Computed values

Calculations on Nb at the coincidence interface of Ir(111) with Ti-terminated TiN(111) (most stable site, one solute atom per 1.02 nm², matched at 16:13 surface cells, rotated by 13.9°, TiN strained by 0.8% and 0.8%) with r2SCAN meta-GGA (remark: an idealized interface, with no sites tried inside the TiN) yield a shortest Nb-Ir distance from the solute of 2.70 angstrom, a Nb solute charge from Bader analysis of 1.62 e, a Hirshfeld magnetic moment of the Nb solute of 0.00 μB and a Voronoi polyhedral volume of the Nb solute atom of 14.5 Å^3.